DFT results

crystal  symmetry  system  functional  remark  result
alpha-quartz SiO₂  -  Hf_Si–Naᵢ center, net spin 1 μB at charge 0 and 0 μB at charge -1  HISS  one charge is never the lowest (negative U); a lower electronic state was found; such values missed their lab check  relaxation energy (charge 0, from the geometry of charge -1) 3.30 eV; relaxation energy (charge -1, from the geometry of charge 0) 3.01 eV
FeF₃(011̄2) at its fivefold site  -  reaction Fe* + 3 F* + SiBr4(g) → Fe vacancy + FeF2Br(g) + SiFBr3(g) at a top Fe atom (originally bonded to 5 F), 1.33 nm² cell  ωB97M-V//r2SCAN+rVV10  r2SCAN+rVV10 missed its lab check on which materials etch  overall reaction energy per atom removed 4.00 eV
intermediate in the aqueous cleavage of the Si-C bond of SiF3-C≡CH (a cluster model of a low-k film, as made or after a plasma) by acid hydrolysis with H3O⁺  -  3 further explicit waters, etchant at 1 mol/L, associative path; at this point: adduct  ωB97M-V/SMD//B3LYP-D4  -  Si-C Wiberg bond order (bond to the leaving group) 0.73; intrinsic atomic orbital charge on the central Si 1.93 e; intrinsic atomic orbital charge on the leaving C -0.49 e; Si-O Wiberg bond order (new bond) 0.66
wurtzite AlN with Mg on 25% of the cation sites and Zr on 25% of the cation sites, with the dopants confined to every second basal plane  -  stress-free, Al24Mg12Zr12N48 cell  r2SCAN+rVV10  -  mean Born effective charge of N (perpendicular to c) -2.77 e; mean Born effective charge of N (along c) -2.89 e
O vacancy near an interface of the ZrO₂/SiO₂/Si(001) stack  -  1.0 Å into the amorphous ZrO2 from interface 3, the second interface of SiO2 with ZrO2, at a site bonded to 1 Si + 2 Zr  HSE  one site in one model; shallow levels aren't counted  stable charge across the gap of Si 0.00 e
1T-HfS₂  -  point defect Arᵢ  DD-RSH-CAM  this charge state isn't settled  distance from the Ar atom to its nearest neighbour, S (charge +2) 2.67 Å; distance from the Ar atom to its nearest neighbour, S (charge 0) 2.81 Å
magnesium oxide MgO  Fm3̄m  point defect Hᵢ, net spin 1 μB at charge 0 and 0 μB at charge -1  HSE  one charge is never the lowest (negative U); such values missed their lab check  relaxation energy (charge 0, from the geometry of charge -1) 1.83 eV; Huang Rhys factor (charge 0, from the geometry of charge -1) 28; effective phonon energy (charge 0, along the 0/-1 configuration coordinate) 61 meV; relaxation energy (charge -1, from the geometry of charge 0) 2.04 eV; Huang Rhys factor (charge -1, from the geometry of charge 0) 29; effective phonon energy (charge -1, along the 0/-1 configuration coordinate) 66 meV
C  Fd3̄m  O_C–Sn_C center, charge 0, Cs symmetry, atom: the defect's O, with 2 C and 1 Sn as neighbours  RPBE at r2SCAN's lattice  -  single-atom (Einstein) wavenumber (stiffest axis, with all other atoms held) 888 cm-1